First-principles data

## pristine monoclinic HfO2(-111), surface Hf atom (bonded to 5 O, and to 2 F of the adsorbate; 0.8 Å below the adsorbate-free surface's top heavy atom) beside reacted WF6 (split into F5W (on Hf and O) and F (on Hf)), 0.76 nm⁻² coverage
PBEsol ΔSCF on r2SCAN+rVV10 geometries results
remark: its lab check passed, but had no case like this; other products may be lower; less sure for a transition metal in a compound
Hf 4f7/2 chemical shift referenced to the substrate's own Hf 4f7/2 line: 0.54 eV